r²SCAN gives cubic Ru-Ni compound Ru$_5$Ni$_3$ (space group Im-3m) an energy of formation of 0.38 eV/atom.
r²SCAN predicts that CaRhO (space group P42/mmc) has an energy of formation of -1.41 eV/atom.
PBEsol predicts that trigonal CSi$_5$ (space group P3m1) has an energy of formation of 0.25 eV/atom.
HSE06 gives orthorhombic Mn-Mg-Ga compound Mn$_2$Mg$_5$Ga (space group Pbam) an energy of formation of 0.02 eV/atom.